First-principles data

Crystal & Case & Method & Remark & Result \\
\hline
reaction Ru(C2H5)Cp(CO)2* → Ru(CH3CH)Cp(CO)2* + H* on Ru(10-15) & - & rev-vdW-DF2 & - & C-H distance in the transition state (breaking bond) 1.44 Å; magnitude of the transition state's imaginary frequency (rigid slab) 612 cm-1; net Bader charge on the adsorbate in the transition state -0.93 e; zero-point correction to the forward barrier -0.06 eV \\
gas-phase dissociative ionization e⁻ + PHEt → PEt⁺ + H + 2 e⁻ & - & CCSD(T)//ωB97X-D3(BJ) & not checked against measurements & thermochemical threshold energy at 0 K 11.38 eV \\
gaseous GeH2(SMe2) & name: (dimethyl sulfide)dihydridogermanium & ωB97M-V//ωB97X-D3(BJ) & not checked against measurements & vertical ionization energy 7.87 eV; adiabatic ionization energy 7.24 eV; adiabatic electron affinity (the anion is in loosely held pieces) 0.37 eV; anion vertical detachment energy (the anion is in loosely held pieces) 1.30 eV \\
amorphous Al2O3 with 7.2 OH per nm² & reaction [C5H7O2]* + Mo(NtBu)2(NMe2)2 → NMe2* + [C5H7O2]Mo(NtBu)2(NMe2) (Mo(NtBu)2(NMe2)2 = bis(tert-butylimido)bis(dimethylamido)molybdenum) at a full inhibitor layer of acetylacetone (enol) (bound by Hacac + OH* → C5H7O2* + H2O; 3.6 per nm²), 1.11 nm² cell & ωB97M-V//r²SCAN+rVV10 & not checked against measurements; a lower path may exist; crowded by its periodic images; from a constrained structure, not a true saddle; one patch of a glass that a learned potential made; the slab has a lower form & activation barrier (from the adsorbed state) 5.89 eV \\
polar o-Hf0.5Zr0.5O2 with 25% of the cations replaced by Ti & 0 GPa, Hf12Zr12Ti8O64 quasirandom supercell, single configuration, single domain, 1-axis on the long axis, 3-axis on the polarization vector as defined from cubic fluorite & r²SCAN+rVV10 & not checked against measurements & piezoelectric constant d33 -4.6 pm/V; piezoelectric constant d31 -23.8 pm/V; piezoelectric constant d32 -4.1 pm/V; piezoelectric constant d15 -19.3 pm/V; piezoelectric constant d24 8.2 pm/V; piezoelectric constant d33,f of a clamped film (along c) -7.66 pm/V \\
HF-promoted aqueous-phase hydrolysis of the Si-O linkage in the Si(OSiH3)2(OH)-OSiH3 cluster representing SiO2 & extra explicit waters: 3, etchant: 1 M, mechanism: associative, path: alternative to the lowest found & ωB97M-V/C-PCM//B3LYP-D4 & this method missed its lab check & Gibbs energy barrier at 25 °C (largest rise from the reactants or any minimum reached first) 99.4 kJ/mol \\
an O vacancy near the interface of amorphous Al2O3 on amorphous InGaZnO4 & 2.5 Å into the amorphous InGaZnO4 from interface 2 & TASK & one site in one model; the glass itself may hold the carrier; a nearby site is lower; a lower state of another sort isn't counted; a lower structure may be missing; the same calculation in HSE06 missed its lab check & transition level above valence band of amorphous InGaZnO4 (+2/0) 1.61 eV \\
amorphous In-Ga-Zn-O (In:Ga:Zn = 2:2:1) & In atom (bonded to 6 O at 2.09 to 2.30 Å), defect-free quenched configuration #3 & HSE06 on r²SCAN geometries & such values missed their lab check, which had only other elements; a learned potential made the glass & quadrupole coupling C_Q of ¹¹⁵In -144 MHz \\